Computed values

1. gas-phase dissociative ionization e⁻ + BH3(thf) → BH2(thf) + H⁺ + 2 e⁻, thf: tetrahydrofuran: r2SCAN-D4//ωB97X-D3(BJ) (remark: not checked against measurements) Eth (thermochemical, 0 K) 17.70 eV
2. Cl atom elimination from MoCl(OH) upon gas-phase electron capture to leave the Mo(OH)⁻ anion: PBE0-D3(BJ)//ωB97X-D3(BJ) (remark: not checked against measurements) Eth (thermochemical, 0 K) 3.70 eV
3. electron ionization of gaseous TaCl3(OH) with neutral loss of TaCl3 to leave OH⁺ and 2 free electrons: r2SCAN-D4//ωB97X-D3(BJ) (remark: not checked against measurements; a ground state's spin is unsure) Eth (thermochemical, 0 K) 17.88 eV
4. the gas-phase dissociative electron attachment e⁻ + EtCOMe → CH3CO + C2H5⁻, parent molecule: 2-butanone: ωB97M-V//ωB97X-D3(BJ) (remark: not checked against measurements) Eth (thermochemical, 0 K) 3.77 eV